formula	case	theory	remark	result
third transition state in the aqueous cleavage of the Si-Ge bond of Si(OSiH3)3-GeH3 (a cluster model of SiGe under its native oxide) by HF	3 further explicit waters, etchant at 1 mol/L, associative path; at this point: H transfer	B3LYP-D4/C-PCM	-	Si–Ge distance to the leaving group 4.026 Å; imaginary frequency magnitude 482 cm⁻¹
thermal ALD growth of Ir on Ir(111) from alternating pulses of [Ir(Me-amd)(CO)2] and N2H4	doses: 10 Pa for 2 s then 100 Pa for 10 s, with 5 s purges, Me-amd: N,N'-dimethylacetamidinate	a mean-field microkinetic model on rev-vdW-DF2 (worse than guessing on published processes)	this model missed its lab check; the model has no sink for the precursor's carbon, so any that stays limits growth; by-products leave only because the model's crowding weakens their binding; unlimited, CVD-like growth from an endless supply of gas, with solid C favoured	net Ir growth per cycle at 400 °C 180 atoms/nm²